According to CHGNet 0.3.0 (machine-learned potential), the (100) surface of CdZn4Se5 (I-4m2) (8.1 Å film) has an E_surf of 0.22 J/m². According to PBEsol, the Ti2NbCN2(001) surface (Immm, no. 71) (9.1 Å thick) has an E_surf of 2.68 J/m². According to PBEsol, the (11-20) surface of Ga3As2Sb (P3m1) (8.3 Å film) has an E_surf of 0.58 J/m². According to PBE, the PtPdZn2(001) surface (Cmcm, no. 63) (8.1 Å thick) (remark: doubtful: it includes the strain energy of another functional's geometry) has an E_surf of 1.34 J/m².